We ran GGA-PBEsol on InAl2AsSb2 (Imm2) and found that its E_f is -0.18 eV/atom.

We ran MACE-MPA-0+D3(BJ) (machine-learned potential) on Au4In4TeSe7 (Pm) and found that its E_f is -0.30 eV/atom.

We ran SevenNet-l3i5 (machine-learned potential) on Co5Cu2Al7 (P4/mmm) and found that its E_f is -0.54 eV/atom.

We ran AM05 on CuFeCoSnGe (Pmma) (remark: doubtful: it includes the strain energy of another functional's geometry) and found that its E_f is -0.13 eV/atom.

We ran MACE-MPA-0+D3(BJ) (machine-learned potential) on lithium selenate (P4122) and found that its E_f is -1.53 eV/atom. Experiment gives Li2SeO4 (R-3) a formation enthalpy of -1127.7 kJ/mol (single crystal, 298.15 K, solution calorimetry).

When Zr2Ti3VN8 (Cm) is calculated with GGA-PBEsol, the E_f is -1.56 eV/atom.

We ran MACE-MPA-0 (machine-learned potential) on PtNi6Zn2 (C2/m) and found that its E_f is -0.14 eV/atom.

When Na3LiS4 (C222) is calculated with r²SCAN, the E_f is -0.94 eV/atom.

When Co2Ag (P-3m1) is calculated with HSE (remark: doubtful: it includes the strain energy of another functional's geometry), the E_f is 0.07 eV/atom.

When RhInBi (F-43m) is calculated with r²SCAN, the E_f is -0.27 eV/atom.

We ran HSE on Sc5As4S (I4/m) (remark: doubtful: it includes the strain energy of another functional's geometry) and found that its E_f is -1.72 eV/atom.

We ran rev-vdW-DF2 on La2ZnIn (P4/mmm) (remark: doubtful: it includes the strain energy of another functional's geometry) and found that its E_f is -0.43 eV/atom.

When Mg3ZnLa4Sn4 (C2/m) is calculated with GGA-PBEsol (remark: doubtful: it relaxed to a cell whose proportions differ from the given one's by over 8%), the E_f is -0.61 eV/atom.

We ran r²SCAN on Y2NiIn (P4/mmm) and found that its E_f is -0.49 eV/atom.

When sodium tetrahydroaluminate (I41/a) is calculated with r2SCAN+D3(BJ)-ATM, the E_f is -0.22 eV/atom. Experimentally, it has a formation enthalpy of -27 kcal/mol (298 K, crystalline).

When RbK2Ag3C6 (C2/m) is calculated with r²SCAN, the E_f is 0.26 eV/atom.

When Ba4Sr2Ca3 (C2/m) is calculated with vdW-DF2 (remark: doubtful: it includes the strain energy of another functional's geometry), the E_f is 0.02 eV/atom.

We ran DFT-LDA on Ti2VSi2 (P4/mbm) (remark: doubtful: it includes the strain energy of another functional's geometry) and found that its E_f is -0.76 eV/atom.

When LaYAg2 (P4/mmm) is calculated with PET-OMat-S (machine-learned potential), the E_f is -0.31 eV/atom.

We ran DFT-LDA on InGaO3 (Cmc21) (remark: doubtful: it includes the strain energy of another functional's geometry) and found that its E_f is -1.96 eV/atom.

We ran PET-OMAD-S (machine-learned potential) on TiW6 (R-3) and found that its E_f is -0.05 eV/atom.

When Mn4Rh8Al3Si (Pm-3m) is calculated with GGA-PBEsol, the E_f is -0.65 eV/atom.

We ran r²SCAN on Zr2Sn (I4/mmm) and found that its E_f is -0.47 eV/atom.

We ran DFT-LDA on Sn3Ge2S2Se8 (Cm) (remark: doubtful: it includes the strain energy of another functional's geometry) and found that its E_f is -0.25 eV/atom.

When barium diazide (P21/m) is calculated with HSE (remark: doubtful), the E_f is -0.10 eV/atom. As measured, it has a formation enthalpy of -22.3 kJ/mol (298.15 K).

When Si8SeS3 (Cm) is calculated with r²SCAN (remark: doubtful: it includes the strain energy of another functional's geometry), the E_f is -0.26 eV/atom.

When Co5Te6 (R-3) is calculated with r²SCAN (remark: doubtful: a missing or small moment may come from starting with too little spin, or none), the E_f is -0.02 eV/atom.

When Ba2CuSi2O7 (P-421m) is calculated with DFT-LDA (remark: doubtful: it includes the strain energy of another functional's geometry), the E_f is -2.89 eV/atom.

When ScPt3Ga3 (R-3) is calculated with HSE (remark: doubtful: it includes the strain energy of another functional's geometry), the E_f is -0.98 eV/atom.

We ran HSE on SnGe4Se2Te3 (R3m) and found that its E_f is -0.12 eV/atom.

When Zr2IrP (P21/m) is calculated with SG4 (remark: doubtful: it includes the strain energy of another functional's geometry), the E_f is -1.13 eV/atom.

We ran r²SCAN on Zr4Ir4SiGe3 (Pm) and found that its E_f is -1.03 eV/atom.